Within LC-ωPBE-D3(BJ)/SMD//B3LYP-D4, the aqueous cleavage of the Si-N bond of Si(NH2)2F-NHSiH3 (a cluster model of silicon nitride) by water (3 further explicit waters, in pure water, associative path) (remark: this method missed its lab check) is found to have a ΔG of the reactant complex vs. separated reactants (25 °C) of 18.1 kJ mol⁻¹, a free energy of the Si–O bond-forming transition state TS1 relative to the isolated reactants at 25 °C of 44.0 kJ mol⁻¹, a ΔG(INT1, adduct) at 25 °C relative to separated reactants of 40.1 kJ mol⁻¹, a free energy of the second transition state (3 hydrogen transfers) with respect to the isolated reactants at 25 °C of 58.6 kJ mol⁻¹, a ΔG of the second intermediate vs. separated reactants (adduct, 25 °C) of -27.1 kJ mol⁻¹ and a relative Gibbs energy of the third transition state (hydrogen transfer, 25 °C, separated reactants = 0) of 23.0 kJ mol⁻¹.
Within r2SCAN-D4/SMD//B3LYP-D4, the aqueous cleavage of the Si-O bond of SiF3-OSi(OH)3 (a cluster model of SiO2) by HF with HCl (3 further explicit waters, etchant at 1 mol/L, its parts already together, associative path) (remark: this method missed its lab check) is found to have a ΔG of the reactant complex vs. separated reactants (25 °C) of 7.7 kJ mol⁻¹, a ΔG_TS1 referenced to the separate reactants (Si–F bond making and H transfer, T = 25 °C) of 22.9 kJ mol⁻¹, a ΔG(INT1, adduct) at 25 °C relative to separated reactants of 6.9 kJ mol⁻¹, a relative Gibbs energy of TS2 (Si-O formation and H transfer, 25 °C, separated reactants = 0) of 26.7 kJ mol⁻¹, a ΔG of the second intermediate vs. separated reactants (adduct, 25 °C) of 24.4 kJ mol⁻¹ and a Gibbs free energy of the third intermediate (adduct) relative to the separated reactants at 25 °C of 17.4 kJ mol⁻¹.
Within r2SCAN-D4/SMD//B3LYP-D4, the aqueous cleavage of the Ge-Si bond of GeH(GeH3)2-SiH3 (a cluster model of SiGe) by HF2⁻ (3 further explicit waters, etchant at 1 mol/L, direct path with no adduct) (remark: this method missed its lab check) is found to have a ΔG of the reactant complex vs. separated reactants (25 °C) of 31.4 kJ mol⁻¹, a ΔG of the intermediate vs. separated reactants (bond broken, new group bound to the center, 25 °C) of 180.7 kJ mol⁻¹, a G(TS2) − G(separated reactants) at 25 °C (TS2: Ge–O formation + 2 H transfers) of 172.0 kJ mol⁻¹ and a ΔGPC relative to isolated reactants (T = 25 °C) of 37.6 kJ mol⁻¹.
peracetic acid oxidation of the Ge-H bond of the germanium model cluster GeH(GeH3)(OH)-H in water (3 additional explicit water molecules, 1 M etchant, single-step oxidation) was studied in r2SCAN-D4/SMD//B3LYP-D4 (remark: this method missed its lab check), where its ΔG of the reactant complex vs. separated reactants (25 °C) equals 15.4 kJ mol⁻¹, its free energy barrier from the separated reactants at 25 °C for forming Ge–O and H–O bonds and breaking Ge–H and O–O bonds with transfer of 2 H equals 59.1 kJ mol⁻¹ and its ΔGPC relative to isolated reactants (T = 25 °C) equals -358.9 kJ mol⁻¹.